* Bi_S defect in a free-standing 2H-MoS2 monolayer: rev-vdW-DF2 (remark: not checked against measurements) E_f^0 referenced to solid bismuth and α-sulfur 2.51 eV
* F on Se's site in free-standing monolayer 2H-MoSe2: r2SCAN+rVV10 (remark: a lower bound, as the guest's own compounds aren't counted; not checked against measurements) E_f (q = 0, Mo-rich, μ_F from F2 gas) -1.89 eV, E_f (q = 0, Se-rich, μ_F from F2 gas) -0.86 eV